Simulation summary

## bare Al(111) surface, ordered monolayer of the alcohol C10H5F17O (R-OH → RO* + ½ H2, R = 1H,1H,2H,2H-perfluorodecyl), 3.63 molecules/nm², 1 per cell
rev-vdW-DF2 results
remark: not checked against measurements
work function of the bare surface: 4.27 eV

## bare θ-TaN(0001), ending in Ta, ordered monolayer of the carboxylic acid C5H10O2 (R-COOH → RCOO* + ½ H2, R = butyl), 4.48 molecules per nm², 1 per cell
r²SCAN+rVV10 on rev-vdW-DF2 geometries results
remark: not checked against measurements
work function of the bare surface: 5.25 eV

## bare Cu(100) surface, ordered monolayer of the alkyne C12H5F17 (R-C≡CH → RCC* + ½ H2, R = 1H,1H,2H,2H-perfluorodecyl), 3.16 molecules/nm², 1 per cell
optB88-vdW on rev-vdW-DF2 geometries results
remark: not checked against measurements; noisy by about 0.05 eV
work function of the bare surface: 4.85 eV

## bare NiAl(110), ordered monolayer of the thiol C12H10S (R-SH → RS* + ½ H2, R = biphenyl-4-yl), 3.46 molecules per nm², 2 per cell
optB88-vdW on rev-vdW-DF2 geometries results
remark: not checked against measurements; noisy by about 0.05 eV
work function of the bare surface: 4.89 eV